When Zn₆TlNaK₂O₈ (P1, #1) is calculated with r2SCAN meta-GGA, the average volume per atom is 14 A^3/atom.